Computed values

According to r2SCAN+U, Er2Mo2O7 [I41/a] (remark: 4f moments left out) has a net magnetic moment μ of 0.36 μB/atom.

According to r2SCAN, TaOBr3 [No. 11] has a net magnetic moment μ of 0.00 μB/atom.

According to r2SCAN, TcMn3Si4 [R3] has a net magnetic moment μ of 0.95 μB/atom.

According to r2SCAN+D4, HfTe [No. 164] has a net magnetic moment μ of 0.00 μB/atom.

At the r2SCAN+rVV10 level, KPtBi [No. 187] shows a net magnetic moment μ of 0.00 μB/atom.

At the r2SCAN level, Y5Ge13 [No. 67] shows a net magnetic moment μ of 0.00 μB/atom.

According to HSE06, LuZnAlC2 [P3m1] has a net magnetic moment μ of 0.00 μB/atom.

At the r2SCAN level, Mg3AlO2 [No. 194] shows a net magnetic moment μ of 0.00 μB/atom.

At the r2SCAN level, SiO2 [I-43m] shows a net magnetic moment μ of 0.00 μB/atom.

According to HSE06+D3, biphenyl (C12H10) has a net magnetic moment μ of 0.00 μB/atom.

According to r2SCAN, rock-salt CaSe [No. 225] has a net magnetic moment μ of 0.00 μB/atom.

At the PBEsol level, NiGe3 [No. 204] shows a net magnetic moment μ of 0.00 μB/atom.

According to r2SCAN, BaGa2Al2 [No. 139] has a net magnetic moment μ of 0.00 μB/atom.

According to PBEsol, β-MoB [No. 63] has a net magnetic moment μ of 0.00 μB/atom.

At the r2SCAN level, ordered Ga0.5Al1.5O3 [No. 206] shows a net magnetic moment μ of 0.00 μB/atom.

At the r2SCAN level, BaMg2Bi2 [No. 164] shows a net magnetic moment μ of 0.00 μB/atom.

According to r2SCAN+rVV10, NaBeP [No. 187] has a net magnetic moment μ of 0.00 μB/atom.

At the r2SCAN+rVV10 level, Na3Li2CaNbNiAs4 [No. 1] shows a net magnetic moment μ of 0.00 μB/atom.

At the r2SCAN level, CsBa2LaNi8P8 [No. 129] shows a net magnetic moment μ of 0.00 μB/atom.

At the HSE06 level, GeMoN2S [No. 156] shows a net magnetic moment μ of 0.00 μB/atom.

At the HSE06 level, Ag3Cu3Pa4Ta2N12 [P-62m] shows a net magnetic moment μ of 0.00 μB/atom.

At the r2SCAN+rVV10 level, Y2RhIrTe2 [No. 122] shows a net magnetic moment μ of 0.00 μB/atom.

At the r2SCAN+rVV10 level, AcAs [No. 225] shows a net magnetic moment μ of 0.00 μB/atom.

At the r2SCAN level, InBr [No. 63] shows a net magnetic moment μ of 0.00 μB/atom.